Simulation summary

* Y substituting for W in amorphous W$_4$N, mean over sites: PBEsol on r2SCAN geometries (remark: not checked against measurements; a learned potential made the glass) substitution energy relative to bulk Y and bulk W 1.23 eV